According to WC, YAg2Zn2 [I4/mmm] (+2.4% biaxial strain in the (110) plane, other dimensions held) has a calculated band gap of 0.00 eV.
According to LDA, Cu$_4$Sn [I4/m] (+1.6% biaxial strain in (001), no Poisson relaxation) has a calculated band gap of 0.00 eV.
According to HSE06, LaTe$_2$ [C2/m] (+0.75% uniaxial strain parallel to [100]) has a calculated band gap of 1.00 eV.
According to v2-sregTM, Sc2InGaO6 [P-3m1] has a calculated band gap of 2.40 eV.
According to HSE12s, Ru$_2$NiAl$_3$ [P$\bar{3}$m1] (under 2.5 GPa) has a calculated band gap of 0.00 eV.
At the LDA level, In$_2$Al$_3$N$_5$ [R$\bar{3}$m] (under 2.5 GPa) shows a calculated band gap of 2.12 eV.
At the HISS+SOC level, rock-salt LaO (+1.5% equibiaxial strain in (001)) shows a calculated band gap of 0.00 eV. In experiments on unstrained LaO (NaCl type, Fm-3m), the band gap is 0 eV (metallic, no gap).
According to HSE06, InGaS2 [Pmn21] (-1.6% uniaxial strain along [010]) has a calculated band gap of 2.91 eV.
According to r²SCAN+SOC, AgInSn [R$\bar{3}$m] has a calculated band gap of 0.00 eV.
At the HSE06 level, BeCd$_2$ZnSe$_4$ [R3m] shows a calculated band gap of 1.86 eV.
According to HISS, PtRhCuAl3 [Pmm2] has a calculated band gap of 0.00 eV.
At the HSE06 level, Rb$_2$LiYF$_6$ [Fm$\bar{3}$m] shows a calculated band gap of 9.35 eV.
According to LDA, MgScAu$_2$ [Fm$\bar{3}$m] has a calculated band gap of 0.00 eV.
According to rSCAN, LaNi$_2$Ge [R$\bar{3}$m] has a calculated band gap of 0.00 eV.
According to HSE06, PtZnC$_4$N$_4$ [P4$_2$/mcm] has a calculated band gap of 5.52 eV.
According to HSEsol+SOC, BaPdSn [P6$_3$/mmc] has a calculated band gap of 0.00 eV.
At the HSE06 level, PbGe$_3$ [I$\bar{4}$2d] (lattice parameters set to SnGe$_3$ values) shows a calculated band gap of 0.00 eV.
According to HSE06, MgSn$_4$Se$_5$ [R$\bar{3}$m] has a calculated band gap of 0.00 eV.
According to Hartree-Fock, Cd5HgSe3Te3 [P3m1] has a calculated band gap of 6.33 eV.
According to HSE06, LaPdCuZn [R3m] (-1.2% equibiaxial strain in (11$\bar{2}$0)) has a calculated band gap of 0.00 eV.
At the HSE06 level, PbZnTe$_2$ [Cm] shows a calculated band gap of 0.87 eV.
According to HSE06, Mg$_5$ZnO$_6$ [P4/mmm] (+2% equibiaxial strain in (001)) has a calculated band gap of 4.67 eV.
According to LAK, Rh$_2$IrAl$_3$ [P4/mmm] has a calculated band gap of 0.00 eV.
At the optB88-vdW level, Ag$_2$Al [Cmcm] shows a calculated band gap of 0.00 eV.
At the PBEsol level, Pt$_3$Sn$_2$S$_2$ [R$\bar{3}$m] shows a calculated band gap of 0.00 eV.
At the HSE06 level, Ba$_2$LaTaO$_6$ [C2/m] shows a calculated band gap of 5.12 eV.
According to HSE06, BaSrWAlO6 [F-43m] has a calculated band gap of 0.00 eV.
According to HSE06, MgGaAsO [Pca21] has a calculated band gap of 1.72 eV.
According to HSE06, Al$_2$B$_3$N$_5$ [I$\bar{4}$m2] (under 5 GPa) has a calculated band gap of 3.74 eV.
According to B3PW91, K$_2$Tl$_3$InBr$_6$ [C2] (+1% equibiaxial strain in (001)) has a calculated band gap of 3.69 eV.
At the HSE06 level, SrAu$_4$P$_2$ [R$\bar{3}$m] shows a calculated band gap of 0.00 eV.
At the GW (G0W0@r²SCAN) level, Cs$_2$Mg$_2$PSb [P4mm] shows a calculated band gap of 2.00 eV.